Computed values

When atomic H adsorbed on Ni/Si-terminated NiSi(111) precovered with 10.4 O per nm² (1.16 nm² cell) is calculated with RPBE//rev-vdW-DF2 (remark: the same calculation in rev-vdW-DF2 missed its lab check on clean surfaces; the surface itself rearranges; the layer rearranges into a lower form than its reference; the layer has a lower arrangement that the search missed; the search may have missed a lower arrangement of the layer; may include a further rebuilding of the surface), the H2(g)-referenced formation energy is -0.17 eV and the adsorption energy difference from the bare surface (positive if weaker) is 0.36 eV.
We ran DD-PBE0 on a V_O filled by one H in amorphous In-Zn-O, In:Zn = 1:3 (mean over sites, Fermi level at the conduction band minimum, against ½O2 and ½H2) (remark: a learned potential made the glass; not checked against measurements; some of its traps are shallow in r2SCAN, and may ionise in a larger cell) and found that its ΔEf (charge -1) is 4.60 eV.
When fluorine interstitial (F_i) in amorphous In-Ga oxide with In:Ga = 1:5 (fluoride site at q = -1, bond lengths F–Ga 1.99 Å and F–In 2.20 Å, EF at the CBM, referenced to ½F2) is calculated with DFT (r2SCAN) (remark: a learned potential made the glass; not checked against measurements; one site in one model), the ΔEf (charge -1) is -3.68 eV.
We ran DD-PBE0 on chlorine interstitial (Cl_i) in a-In-Ga-Zn-O with In:Ga:Zn = 1:3:6 (position occupied in the -1 charge state by chloride, with Zn–Cl bond distances of 2.36 and 2.51 Å, εF at the CBM, Cl chemical potential taken from ½Cl2) (remark: a learned potential made the glass; not checked against measurements; one site in one model) and found that its ΔEf (charge -1) is -1.97 eV.